Task: estimate the r2SCAN result for ScAlCO [R-3m, no. 166] (temperature: 300, carriers: holes, doping: 19).
Answer: mobility of holes at 300 K by AMSET along the second-best axis 184 cm²/(V s), share of polar phonons in the pure crystal's scattering of holes at 300 K 73 %, rate at which polar phonons scatter holes in the pure crystal at 300 K 18.4 per ps, mobility with 10¹⁹ holes per cm³ at 300 K by AMSET 90 cm²/(V s), conductivity with 10¹⁹ holes per cm³ at 300 K by AMSET 144 S/cm and peak power factor with holes at 300 K by AMSET along the best axis 31.0 μW/(cm K²)

Task: estimate the r2SCAN result for CdAlSbTe [R3m] (temperature: 300, carriers: holes, doping: 19).
Answer: mobility of holes at 300 K by AMSET along the second-best axis 201 cm²/(V s), share of polar phonons in the pure crystal's scattering of holes at 300 K 95 %, rate at which polar phonons scatter holes in the pure crystal at 300 K 29.8 per ps, mobility with 10¹⁹ holes per cm³ at 300 K by AMSET 124 cm²/(V s), conductivity with 10¹⁹ holes per cm³ at 300 K by AMSET 199 S/cm and peak power factor with holes at 300 K by AMSET along the best axis 18.8 μW/(cm K²)

Task: estimate the r2SCAN result for AgZnGaS3 [C222] (temperature: 300, carriers: holes, doping: 19).
Answer: mobility of holes at 300 K by AMSET along the second-best axis 23 cm²/(V s), share of polar phonons in the pure crystal's scattering of holes at 300 K 94 %, rate at which polar phonons scatter holes in the pure crystal at 300 K 64.2 per ps, mobility with 10¹⁹ holes per cm³ at 300 K by AMSET 14 cm²/(V s), conductivity with 10¹⁹ holes per cm³ at 300 K by AMSET 22 S/cm and peak power factor with holes at 300 K by AMSET along the best axis 6.6 μW/(cm K²)

Task: estimate the r2SCAN result for orthorhombic InS [Pnnm] (temperature: 300, carriers: holes, doping: 19).
Answer: mobility of holes at 300 K by AMSET along the second-best axis 72 cm²/(V s), share of polar phonons in the pure crystal's scattering of holes at 300 K 95 %, rate at which polar phonons scatter holes in the pure crystal at 300 K 51.7 per ps, mobility with 10¹⁹ holes per cm³ at 300 K by AMSET 87 cm²/(V s), conductivity with 10¹⁹ holes per cm³ at 300 K by AMSET 140 S/cm and peak power factor with holes at 300 K by AMSET along the best axis 15.0 μW/(cm K²)